crystal	symmetry	system	method	result
TiSb2(312) surface	I4/mcm, no. 140	-	r²SCAN	E_surf 0.91 J/m2
Mo3Re2C(100) surface	P4132, no. 213	-	r²SCAN	E_surf 2.82 J/m2
Ta2Ni5(110) surface	Ibam, no. 72	-	r²SCAN	molecular CH4 adsorption energy (DFT, r2SCAN) -0.13 eV
Sn2O3	R-3, no. 148	-	r²SCAN	crystal density 5.34 g/cc; signed distance to the hull of all other phases (positive above) 62 meV/atom; atomization energy per atom 4.63 eV/atom
PbCuPdSe3	P212121	-	r²SCAN	ΔEf -0.37 eV/atom
YTi2Ir2(112) surface	I4/mmm, no. 139	-	r²SCAN	E_surf 1.95 J/m2
Zr3TiPb2N2	P3m1	-	r²SCAN	net magnetization 0.00 Bohr magnetons per atom
LiTb16P15	Im-3m	-	r²SCAN	volume per atom 23.2 Å^3/atom
TmNb2Al4(103) surface	I4/mmm, no. 139	-	r²SCAN+rVV10	E_surf 2.20 J/m2
Ti2AuBe2	P4/mbm, no. 127	-	r²SCAN	net magnetization 0.00 Bohr magnetons per atom
La2TaNb(PO4)4(SO4)2	P1	-	HSEsol	volume per atom 15.6 Å^3/atom
Pr2PbO	P4/nmm, no. 129	-	vdW-DF-cx	crystal density 8.34 g/cc; signed distance to the hull of all other phases (positive above) -20 meV/atom; DOS(EF) 0.29 per eV per atom
ordered Hf0.5Zr0.5Zn(310) surface	Fm-3m, no. 225	-	r²SCAN	E_surf 2.08 J/m2
TaPd5Au2	I4/mmm, no. 139	B interstitial (B_i)	r²SCAN	binding energy for single-B insertion -0.40 eV; change in cell volume induced by one extra boron atom 11.0 Å^3; change in the cell's net magnetic moment due to a single boron interstitial 0.00 Bohr magnetons
LiCu15Cd8Si8Se24S8	P1, no. 1	-	r²SCANh	volume per atom 21.6 Å^3/atom
Ag2HgGeTe3S	Cm, no. 8	-	HSE06	valence-band Nv*K* at the HSE06 level 1.2; smallest principal hole effective mass (HSE06) 0.16 mₑ; mh* in the heaviest direction (HSE06) 1.00 mₑ; smallest HSE06 direct gap between the top two valence bands near the band edge 0.16 eV; assured valence-band Fermi surface complexity factor Nv*K* from HSE06 1.2; assured valence-band density of states effective mass at the HSE06 level 0.37 mₑ